At the r2SCAN+U level, Li5Fe4SiO4(PO4)3 (P1) shows a ΔE_f of -2.34 eV per atom.

At the r2SCAN+rVV10 level, ScCoBi7 (C2/m) shows a ΔE_f of -0.09 eV per atom.

At the DFT-r2SCAN level, Hf6V2Ge (Amm2) shows a ΔE_f of -0.15 eV per atom.

According to DFT-r2SCAN, Sr4ZnO5 (Cmcm) has a ΔE_f of -2.63 eV per atom.

According to DFT-r2SCAN, TiNbNi2 (Pm) has a ΔE_f of -0.30 eV per atom.

According to DFT-HSE06, Ni2HfO5 (Pbam) has a ΔE_f of -1.96 eV per atom.

According to DFT-r2SCAN, La2FeGe4 (Amm2) has a ΔE_f of -0.63 eV per atom.

According to DFT-r2SCAN, LaBeSi2 (C2/m) has a ΔE_f of -0.45 eV per atom.

At the DFT-PBEsol level, Li5NiN2 (P-3m1) shows a ΔE_f of -0.38 eV per atom.

According to DFT-r2SCAN, Na2AgSiO4 (P4/nmm) has a ΔE_f of -1.82 eV per atom.

According to DFT-r2SCAN, Mn3Rh4O11H (P-6m2) has a ΔE_f of -1.37 eV per atom.

According to r2SCAN+rVV10, Pb2ZrO5 (P212121) has a ΔE_f of -2.09 eV per atom.

According to DFT-r2SCAN, Cu5MoO4 (P-3) has a ΔE_f of -0.83 eV per atom.

At the DFT-r2SCAN level, CrNiC (C2/m) shows a ΔE_f of 0.17 eV per atom.

At the DFT-r2SCAN level, MnCoRhSi (F-43m) shows a ΔE_f of -0.60 eV per atom.

At the DFT-r2SCAN level, Ga5RuO4 (P4/mmm) shows a ΔE_f of -1.13 eV per atom.

At the DFT-r2SCAN level, CsMnIrH6 (P4/nmm) shows a ΔE_f of -0.27 eV per atom.

According to DFT-r2SCAN, LiY (P21/m) has a ΔE_f of 0.03 eV per atom.

According to r2SCAN+rVV10, Cu3As2 (C2/m) has a ΔE_f of 0.01 eV per atom.

At the r2SCAN+rVV10 level, Re2RuZn2P3 (Pm) shows a ΔE_f of -0.30 eV per atom.

According to r2SCANh, CuGeO3 (Pnma) has a ΔE_f of -1.31 eV per atom.

At the DFT-PBEsol level, Fe2AsP (P21/m) shows a ΔE_f of -0.51 eV per atom.

According to DFT-r2SCAN, YZrIrO6 (P21/c) has a ΔE_f of -2.60 eV per atom.

At the r2SCAN+rVV10 level, Fe4SnSe3S2 (P1) shows a ΔE_f of -0.44 eV per atom.

At the DFT-r2SCAN level, Ta5C3 (Cm) shows a ΔE_f of -0.71 eV per atom.

At the r2SCAN+U level, TlFeO(CO3) (Pbcm) shows a ΔE_f of -1.44 eV per atom.

According to DFT-HSE06, Nb2V4O9 (Cc) has a ΔE_f of -2.60 eV per atom.

At the DFT-r2SCAN level, NaBaMnRuO6 (F-43m) shows a ΔE_f of -1.90 eV per atom.

According to r2SCAN+U+rVV10, TiCF7 (I4/mmm) has a ΔE_f of -2.62 eV per atom.

According to DFT-r2SCAN, Ba2MoSnAs4 (P42/mcm) has a ΔE_f of -0.61 eV per atom.

As measured, CoBr2 (P-3m1) has a formation enthalpy of -221 kJ/mol (298 K). At the r2SCAN+rVV10 level, CoBr2 (Pnnm) shows a ΔE_f of -0.58 eV per atom.

According to DFT-r2SCAN, Y2TiN2 (Cm) has a ΔE_f of -1.58 eV per atom.